W4VN5 (space group I4/m, #87), 3 GPa / r2SCAN / DOS within ~0.2 eV of E_F: 0.397 states/eV per atom / near-E_F spin polarization: 53.96 % / max. atomic spin moment m_s: 2.081 μB
Ba3WS6 (space group Fm-3m, #225), 4.5 GPa / r2SCAN / cell length a: 10.26 Å / ρ: 4.845 g/cc / average nearest-neighbor distance ⟨d_NN⟩: 2.640 Å / shortest Ba–neighbor distance in the first coordination shell: 2.798 Å / maximum distance from Ba to its first-shell neighbors: 3.636 Å / volume change: -6.988 %